Calculated properties

- Cl-passivated Si(100)-2×1 (one Cl on every dimer atom) after Cl-to-F exchange at an areal density of 6.8 nm⁻², recoil ejection of SiF from the surface, COM kick to SiF along the outward normal, 3 Si-Si bonds to slab, group's Si at depth 1.51 Å from topmost atom, A_cell = 1.18 nm², T = 0 K: r2SCAN+rVV10 on r2SCAN geometries (remark: the same calculation in r2SCAN missed its lab check on differences between elements' cohesive energies) unrelaxed binding energy of SiF (cost of removal as a neutral unit, all atoms fixed) 6.41 eV